Q: What does r²SCAN give for triclinic Rb4CmF10 (No. 2)?
A: The hole effective mass at 21 degrees from the crystallographic a direction is 22 m_e and the hole mass m_h at 19° off the b-axis is 50 m_e.